Computed values

## YIn4As5 [I-4m2]
PET-OMat-S (machine-learned potential) results
formation energy: -0.37 eV/atom

## Hf3PtSe6Te2 [P2/m]
mBEEF results
remark: doubtful: it includes the strain energy of another functional's geometry
formation energy: -1.06 eV/atom

## Hf2PtS6 [P-3m1, No. 164]
DFT (LDA) results
remark: doubtful: it includes the strain energy of another functional's geometry
formation energy: -1.32 eV/atom

## Cs2HgNa2P2 [R-3m, No. 166]
BLYP+D3(BJ) results
formation energy: -0.40 eV/atom